DFT results

With r2SCAN with HSE06 band edges, we obtain for Mn on Y's site in Ba2Y2O5 (C2/m) (remark: further charges may be stable) a full width at half maximum of the emission band at 300 K for hole capture at charge -1 of 0.68 eV. Calculations on the (0001) facet of hafnium silicide Hf5Si3 (P6_3/mcm) (outermost layer a half layer of Hf, subsurface Hf3Si3) with DFT (r2SCAN) yield a half the trace of the surface stress tensor (tensile positive) of 2.0 N/m. Calculations on Dy incorporated on the Li sublattice (Dy_Li) in lithium tantalum oxide Li8Ta2O9 (P-1) (Wyckoff site 2i, x = 0.29, y = 0.63, z = 0.05) with r2SCAN with HSE06 band edges (remark: further charges may be stable; 4f levels left out) yield an E(2+/+) - E_VBM of 4.73 eV, an E_CBM - E(2+/+) of 0.83 eV, an E(+/0) - E_VBM of 5.05 eV and an E_CBM - E(+/0) of 0.51 eV. Calculations on As3SeI7 (Cm) with r2SCAN+rVV10 yield a layer height h from lowest to highest nucleus of 3.52 Å, a stacking period per layer in the parent crystal of 6.71 Å and a closest atomic contact between neighboring layers of 3.94 Å. Calculations on the (001) surface of TbFe2Si2 (I4/mmm) (ending in Si over 2 Fe and, on the other side, ending in Tb over Si) with DFT (r2SCAN) yield an average surface energy of 2.00 J/m2 and an average isotropic surface stress (positive = tensile) of 0.6 N/m. With hybrid DFT (HSE06), we obtain for the (011) surface of C8H4ClN2OTl (P21/c) (ending in N (out of ON) over half a plane of C, TlCl, O, O (out of ON) and C, from the bulk band edges) an ionization potential of 5.65 eV. Calculations on a random solid solution of Mn5Si2.25Ge0.75 (P6_3/mcm) with DFT (r2SCAN) yield a heat of formation of -0.33 eV atom⁻¹. With DFT (r2SCAN), we obtain for beta-Au2Al(100) surface (outermost layer 2 Au, subsurface Au, 2 Au and 2 Al) a surface energy of 1.21 J/m2. Calculations on barium platinate(11-20) surface (P6_3mc) (outermost layer O, subsurface BaPtO, from the bulk band edges) with hybrid DFT (HSE06) yield an ionization potential of 6.19 eV. Calculations on Ni incorporated on the Mg sublattice (Ni_Mg) in Mg2BrCl3 (R-3m) (site multiplicity 9, Wyckoff letter e, coordinates 0.5 0 0) with r2SCAN+rVV10 with HSE06 band edges yield an E(+/0) - E_VBM of 0.73 eV, an E_CBM - E(+/0) of 5.79 eV, an E(0/-) - E_VBM of 4.66 eV, an E_CBM - E(0/-) of 1.86 eV, an E(-/2-) - E_VBM of 6.32 eV and an E_CBM - E(-/2-) of 0.20 eV. Calculations on In incorporated on the Zn sublattice (In_Zn) in zinc sulfate (Pnma) (growth conditions giving the lowest defect formation energy) with r2SCAN with HSE06 band edges (remark: further charges may be stable; By its imaginary polar vibration the perfect crystal would distort at 0 K, and these numbers are for the undistorted form) yield a defect formation energy at the valence band maximum (q = +1) of -2.75 eV. With r2SCAN+rVV10, we obtain for the (010) facet of barium iron selenide Ba4Fe3Se10 (P2_1/c) (outermost layer Se, subsurface a half layer of Fe, Se, Se, Ba, Ba and Fe, from the bulk band edges) an electron affinity χ of 4.31 eV. With r2SCAN+rVV10 with HSE06 band edges, we obtain for F incorporated on the Se sublattice (F_Se) in Cu2HgSiTe3Se (Cm) an E(+/0) - E_VBM of 0.70 eV and an E_CBM - E(+/0) of 0.01 eV. With r2SCAN with HSE06 band edges, we obtain for F on O's site in Sr2P6O17 (P21) (site 2a at 0.23 0.98 0.04, in the growth that favours it most) a defect formation energy at the valence band maximum (q = +1) of -2.73 eV, a defect formation energy at the valence band maximum (q = 0) of 2.09 eV and a defect formation energy at the valence band maximum (q = -1) of 5.73 eV. Calculations on FePSe(100) surface (P2_1/c) (outermost layer Se, subsurface Fe) with DFT (r2SCAN) yield a half the trace of the surface stress tensor (tensile positive) of 1.0 N/m. With hybrid DFT (HSE06), we obtain for a random solid solution of AgGaSe0.5S1.5 (I-42d) a computed band-gap energy (incl. SOC) of 2.00 eV and a computed bandgap bowing coefficient b of 0.11 eV.